A15 Nb3Pt in Pm-3n by r²SCAN => lattice constant a 5.168 Å, density 11.40 g/cm³, mean distance to the nearest neighbour 2.660 Å, mean distance from Pt to its 12 nearest neighbours 2.889 Å; vs measured: a = 5.153 Å, density 11.5 g/cm³
hexagonal germanium(IV) selenide in P63mc, No. 186, -3% biaxial strain in the (0001) plane by r2SCAN+rVV10 => lattice constant a 3.489 Å, lattice constant c 12.52 Å, density 5.799 g/cm³, mean distance to the nearest neighbour 2.522 Å, shortest distance from Se to its first shell of neighbours 2.522 Å, longest distance from Se to its first shell of neighbours 2.523 Å; vs measured: unstrained GeSe2 (amorphous): density 4.22 g/cm³
rhombohedral MgSc2SnO6 in R3, No. 146, at 12 GPa by r²SCAN => lattice constant a 5.207 Å, lattice constant c 13.80 Å, density 5.057 g/cm³, mean distance to the nearest neighbour 2.007 Å, shortest distance from O to its first shell of neighbours 2.003 Å, longest distance from O to its first shell of neighbours 2.182 Å
InGaS2 in Pmn21, -0.8% uniaxial strain along [010] by r²SCAN => lattice constant a 3.793 Å, lattice constant b 10.05 Å, lattice constant c 4.823 Å, density 4.490 g/cm³, mean distance to the nearest neighbour 2.420 Å, shortest distance from S to its first shell of neighbours 2.321 Å
tetragonal AgCuHgSnTe4 in I-4, No. 82, at 2 GPa by r²SCAN => lattice constant a 6.322 Å, lattice constant c 12.32 Å, density 6.749 g/cm³, mean distance to the nearest neighbour 2.626 Å, shortest distance from Ag to its first shell of neighbours 2.740 Å, longest distance from Ag to its first shell of neighbours 2.740 Å
orthorhombic Ni5Al3 in Cmmm, No. 65, +1% biaxial strain in the (100) plane by r²SCAN => lattice constant a 6.496 Å, lattice constant b 7.465 Å, lattice constant c 3.763 Å, density 6.815 g/cm³, mean distance to the nearest neighbour 2.429 Å, shortest distance from Ni to its first shell of neighbours 2.375 Å; vs measured: unstrained Ni5Al3 (Cmmm): density 6.7 g/cm³
orthorhombic InGa6P7 in Imm2, No. 44, +1.6% biaxial strain in the (001) plane by PBEsol => lattice constant a 3.947 Å, lattice constant b 27.68 Å, lattice constant c 5.418 Å, density 4.207 g/cm³, mean distance to the nearest neighbour 2.379 Å, shortest distance from Ga to its first shell of neighbours 2.361 Å
tetragonal LaTa2Ge2 in I4/mmm, No. 139 by r²SCAN => lattice constant a 4.115 Å, lattice constant c 12.22 Å, density 10.36 g/cm³, mean distance to the nearest neighbour 2.772 Å
monoclinic YScAl2N4 in C2/m, No. 12, -1.2% biaxial strain in the (010) plane by r²SCAN => lattice constant a 10.05 Å, lattice constant b 3.104 Å, lattice constant c 5.465 Å, density 4.805 g/cm³, mean distance to the nearest neighbour 2.100 Å, shortest distance from N to its first shell of neighbours 2.045 Å
tetragonal CaPdNiP2 in I-4m2, No. 119 by r²SCAN => lattice constant a 4.024 Å, lattice constant c 9.531 Å, density 5.749 g/cm³, mean distance to the nearest neighbour 2.453 Å, shortest distance from P to its first shell of neighbours 2.227 Å, longest distance from P to its first shell of neighbours 2.379 Å
trigonal Sn2GeSi9 in P3m1, No. 156 by r²SCAN => lattice constant a 3.967 Å, lattice constant c 19.81 Å, density 3.461 g/cm³, mean distance to the nearest neighbour 2.407 Å
orthorhombic Y2Ni2Ga in Immm, No. 71, -1.5% biaxial strain in the (001) plane by r²SCAN => lattice constant a 4.108 Å, lattice constant b 5.245 Å, lattice constant c 8.422 Å, density 6.679 g/cm³, mean distance to the nearest neighbour 2.638 Å, shortest distance from Ni to its first shell of neighbours 2.466 Å